First-principles data

Formula	Space group	System	Theory	Remark	Result	expt.
V6Pd2CuAu	Amm2	-2% uniaxial strain along [001]	PBEsol	-	mean atomic volume 13.5 A^3/atom	-
Pb3MoO6	R-3	on the lattice of Ca3MoO6	PBEsol	without LO-TO splitting	highest-frequency Γ mode without LO–TO splitting 766 1/cm	-
cubic MnSi	#221	-	r²SCAN	-	density 6.516 g/cc; mean distance to the closest neighbouring atom 2.395 Å; a-axis lattice constant 2.766 Å; mean distance between the manganese site and the 8 closest atoms 2.395 Å	MnSi (P213): density = 5.9 g/cm³ (288 K)
cubic Ti6PdIn	#200	-	HSE06	-	D(E) averaged from about 0.2 eV below to about 0.2 eV above EF 0.572 states/eV per atom	-
orthorhombic Cd4BeTe5	#44	-	Hartree-Fock	-	theoretical Eg 7.62 eV	-
infinite-layer LaNiO2	-	(001) biaxial strain, ε∥ = -2.4%, ε⊥ = 0	HSE06	doubtful; without LO-TO splitting	highest-frequency Γ mode without LO–TO splitting 633 1/cm	-
trigonal InAl2N3	#156	(10-10) biaxial strain, ε∥ = +2.25%, ε⊥ = 0	HISS	-	theoretical Eg 2.64 eV	-
monoclinic Sn3Ge3Se2Te4	#8	under 4.5 GPa	r2SCAN+rVV10	-	largest Ge–ligand distance in the first coordination shell 2.966 Å; volume strain εV -9.181 %	-
tetragonal Ga2PN	#123	+1.2% isotropic strain within the (001) plane	PET-OMAD-S (machine-learned potential)	without LO-TO splitting	highest-frequency Γ mode without LO–TO splitting 419 1/cm	-
orthorhombic Ca4TeSeF4	#65	+3% isotropic strain within the (001) plane	PBEsol	without LO-TO splitting	highest-frequency Γ mode without LO–TO splitting 373 1/cm	-
tetragonal Cd2GeSe4	#121	+0.8% isotropic strain within the (001) plane	CAM-B3LYP+SOC	-	theoretical direct gap Eg,dir 4.612 eV	-
trigonal Cd3Mn3S2Se4	#164	-	r²SCAN	not the ground state	lowest zone-centre optic mode frequency (negative when imaginary) 40.51 1/cm	-
monoclinic SnGe2SiO8	#12	-	r²SCAN	-	K0 250 GPa	-
Zr3SiO8	I-42m	-	r²SCAN	doubtful: two programs disagree under PBEsol	mean κ_lat (T = 300 K) 4.030 W/(m·K); κph(300 K) perpendicular to the c axis 4.348 W/(m·K); c-axis lattice thermal conductivity at 300 K 3.395 W/(m·K); mean κ_lat of the monoisotopic crystal at T = 300 K 4.049 W/(m·K)	-
MgRh5	P-62m	+1% biaxial strain in the (0001) plane	HSE06	-	D(E) averaged from about 0.2 eV below to about 0.2 eV above EF 0.606 states/eV per atom; strain energy per atom 3.536 meV/atom; avg. in-plane stress (+ = tension) 4.072 GPa	-
monoclinic BaZrAsPO8	#8	-1.6% isotropic strain within the (001) plane	HSE06	-	theoretical Eg 6.00 eV	-
tetragonal Sr2Mn2OTe2F2	#139	-0.5% strain applied along the [110] axis	r²SCAN	-	lowest zone-centre optic mode frequency (negative when imaginary) 70.33 1/cm	-
WSnO4	Pnna	+1.5% biaxial strain in the (001) plane, other dimensions held	HSE06	doubtful: two programs disagree under PBEsol	theoretical direct gap Eg,dir 2.593 eV	unstrained WSnO4 (β, P213): optical gap = 2.91 eV (powder, microcubes)
orthorhombic FeTeSe	#31	-	r2SCAN50	-	theoretical Eg 3.70 eV	-
tetragonal Rb2TeBr4I2	#87	-	HSE06	-	lowest zone-centre optic mode frequency (negative when imaginary) 20.90 1/cm	-
SrFeCoSi2	I-4m2	+1.5% biaxial strain in the (001) plane	WC	-	D(E) averaged from about 0.2 eV below to about 0.2 eV above EF 0.573 states/eV per atom	-
orthorhombic Si2Te	#63	under 4 GPa	r2SCAN+rVV10	-	D(E) averaged from about 0.2 eV below to about 0.2 eV above EF 0.154 states/eV per atom	-
monoclinic GaAlSb2	#11	-	MS2	doubtful	electron effective mass m* 0.20 mₑ	-
In2CS	P-4m2	-	PET-OMAD-S+D3(BJ) (machine-learned potential)	-	K0 86 GPa	-
tetragonal PbCl4	#121	under 1.5 GPa	HLE16	-	theoretical direct gap Eg,dir 2.098 eV	-
Sc2AsPO6	R3m	-	r²SCAN	-	ΔHf -2.64 eV/atom	-
rhombohedral Mn3W3Si2	#155	-	r²SCAN	-	D(E) averaged from about 0.4 eV below to about 0.4 eV above EF 0.794 states/eV per atom; Hill shear modulus 133.2 GPa; polycrystalline Young's modulus (Hill) 346.0 GPa; highest Γ-point phonon frequency of the simulation cell 359.9 1/cm; ν_VRH 0.298; longitudinal acoustic velocity (polycrystalline average) 6.088 km/s	-
scheelite-type LuVO4	I41/a	-	LDA	-	theoretical Eg 2.48 eV	LuVO4 (I41/amd): band gap = 3.8 eV (single crystal)
trigonal Er2O2S	#164	-	r²SCAN	-	net spin moment 1.20 μB/atom	-
monoclinic Lu3HfPd4	#8	-	HSE06	-	mean atomic volume 20.5 A^3/atom	-
Ta3Nb5Au2	Amm2	at 8 GPa	PET-MAD-S 1.6 (machine-learned potential)	-	lowest zone-centre optic mode frequency (negative when imaginary) 30.86 1/cm	-
CdHg5Se2Te4	Cm	at 2 GPa	HSE06	-	mean atomic volume 31.9 A^3/atom	-